DFT results

the Si vacancy on Mo/Si-terminated C11b MoSi2(103), ideal cut | DFT (PBEsol) (remark: not checked against measurements; this ideal face wouldn't be stable in equilibrium; may not be converged with the cell's size) | E_f^eff at 300 °C (relative to stoichiometric bulk) 1.41 eV
the Zr adatom on Si-terminated C49 ZrSi2(110), top atoms shifted to the lowest form found in the cut's own cell | RPBE (remark: not checked against measurements; its lowest form is Si vacancy plus Zr on Si's site plus 2 × Si adatom; may include the magnetism of the slab's underside; this form of the face wouldn't be stable in equilibrium) | E_f^eff at 300 °C (relative to stoichiometric bulk) 0.70 eV
surface Si vacancy on Si-terminated LaSi2(101) (ThSi2 structure), ideal, unreconstructed surface | RPBE (remark: not checked against measurements; its lowest form is 2 × Si vacancy plus Si adatom; a lower form of the defect may exist; may not be converged with the cell's size; another, rearranged cut of this plane is lower; this ideal face wouldn't be stable in equilibrium) | E_f^eff at 300 °C (relative to stoichiometric bulk) -0.65 eV
WSi2 (I4/mmm, No. 139), Si_i | DFT (r2SCAN) (remark: not checked against measurements; may not be converged with the cell's size) | effective defect formation energy in the stoichiometric compound at 300 °C 5.94 eV